Crystal, Space group, Case, Functional, Remark, "Relaxation volume (charge +1, Fermi level at the valence band top) [Å³]", "Relaxation volume (charge +1, Fermi level at the conduction band bottom) [Å³]", "Slope of the formation energy with tensile biaxial strain in the (001) plane (charge +1, Fermi level at the valence band top, minimum over orientations) [meV/%]", "Slope of the formation energy with tensile biaxial strain in the (001) plane (charge +1, Fermi level at the valence band top, maximum over orientations) [meV/%]", "Slope of the formation energy with tensile strain under uniaxial stress along [110] (charge +1, Fermi level at the valence band top, minimum over orientations) [meV/%]", "Slope of the formation energy with tensile strain under uniaxial stress along [110] (charge +1, Fermi level at the valence band top, maximum over orientations) [meV/%]"
MgO, Fm-3m, "N on O's site next to a vacancy of O, in its lowest form at each charge", HSE06, not checked against measurements, 7.3, 17.7, -116, -81, -55, -23